Computed values

r2SCAN with HSE06 band edges predicts that CdS (0001) with a Nb3Pt overlayer (remark: this method failed its lab check) has a Schottky barrier height for electrons of 0.01 eV and a Schottky barrier height for holes of 2.15 eV. r2SCAN+rVV10 with HSE06 band edges gives a Mo5Si3 (100) contact on BaTe (100) (remark: this method failed a lab check: a barrier's change between two metals on one substrate) a Schottky barrier height for electrons of -0.01 eV and a Schottky barrier height for holes of 2.06 eV. r2SCAN+rVV10 with HSE06 band edges gives a SmRh (110) contact on Sc4C3 (110) (remark: this method failed a lab check: a barrier's change between two metals on one substrate; 4f levels left out) a Schottky barrier height for electrons of 1.11 eV and a Schottky barrier height for holes of -0.14 eV. r2SCAN+rVV10 with HSE06 band edges gives P4/mbm V3B2(100) on P-4m2 InGaSb2(100) [zincblende (110)] (remark: this method failed a lab check: a barrier's change between two metals on one substrate) a Schottky barrier height for electrons of -0.05 eV and a Schottky barrier height for holes of 0.16 eV. r2SCAN+rVV10 with HSE06 band edges gives a TaP (101) contact on MnO (100) (remark: this method failed a lab check: a barrier's change between two metals on one substrate) a Schottky barrier height for electrons of 1.27 eV and a Schottky barrier height for holes of 1.74 eV. r2SCAN with hybrid band edges gives Al0.5Ho0.5O0.91N0.39 in contact with GaN (remark: a learned potential made the glass; this method failed a lab check: barrier for electrons; 4f levels left out) an electron injection barrier of 1.227 eV. r2SCAN+rVV10 with HSE06 band edges gives a Cu (100) contact on monoclinic HfZrO4 (001) [ferroelectric hafnia (100)] (remark: this method failed a lab check: a barrier's change between two metals on one substrate) a Schottky barrier height for electrons of 1.34 eV and a Schottky barrier height for holes of 4.38 eV. r2SCAN with hybrid band edges gives La0.6Ta0.4O1.9 in contact with ML MoS2 (remark: a learned potential made the glass; this method failed its lab check) an electron injection barrier of 3.20 eV and a hole injection barrier of 0.585 eV. r2SCAN with HSE06 band edges gives Ti on InP(110) (remark: this method failed a lab check: a barrier's change between two contacts on one III–V crystal; this method failed a lab check: a barrier's change between two nitrides or other such compounds on Si or Ge) a Schottky barrier height for electrons of 0.23 eV and a Schottky barrier height for holes of 1.10 eV. In the lab, Ti on InP shows a Schottky barrier for electrons of 0.53 eV ((100) face, 300 K, n-type, chemically etched surface, Au/Ti contact, C-V) and a Schottky barrier for holes of 0.74 eV (p-type). r2SCAN+rVV10 with HSE06 band edges gives a Bi2Ru2O7 (111) contact on Ag3PS4 (010) (remark: this method failed a lab check: a barrier's change between two metals on one substrate) a Schottky barrier height for electrons of 0.80 eV and a Schottky barrier height for holes of 1.49 eV. r2SCAN with HSE06 band edges predicts that Ge (100) with a TiNi2Ga overlayer (remark: this method failed its lab check) has a Schottky barrier height for electrons of 0.30 eV and a Schottky barrier height for holes of 0.35 eV. r2SCAN+rVV10 with HSE06 band edges gives a MoSi2 (001) contact on CaPtO3 (011) (remark: this method failed a lab check: a barrier's change between two metals on one substrate) a Schottky barrier height for electrons of 2.11 eV and a Schottky barrier height for holes of 1.00 eV.